Simulation summary

Q: What does r²SCAN give for a nearest-neighbor F_O–V_O pair in α-quartz SiO₂ [P3₂21] (net spin 0 μB at charge +1 and 1 μB at charge 0) (remark: such values missed their lab check)?
A: The Franck–Condon relaxation energy in charge state +1 after a vertical transition from charge state 0 is 2.02 eV and the Franck–Condon relaxation energy in charge state 0 after a vertical transition from charge state +1 is 2.37 eV.